[PBEsol in Quantum ESPRESSO on r2SCAN+rVV10 geometries] unsupported 6-cation-layer HfO₂ (010) slab cleaved from the monoclinic P21/c phase, at +3% biaxial strain, bare (remark: not checked against measurements): surface energy (mean of both faces, relative to the equally strained crystal) = 1.68 J/m2
[PBEsol on r2SCAN+rVV10 geometries] free-standing ZrO₂ slab (parent phase: polar orthorhombic Pca21, orientation: (011), cation layers: 6), polar axis c, with 1 × (F⁻ added on the positive face and O replaced by F on the negative face) per 38 Å² cell (remark: not checked against measurements): surface energy (mean of both faces, relative to the crystal and free HF and H2O at 0 K) = 0.85 J/m2, energy relative to the bulk monoclinic (P21/c) phase and free HF and H2O at 0 K = 386.9 meV per cation, energy of the crystal that it was cut from relative to the bulk monoclinic (P21/c) phase = 52.3 meV per cation, vacuum level at the polarization's positive face minus that at its negative face = 1.74 eV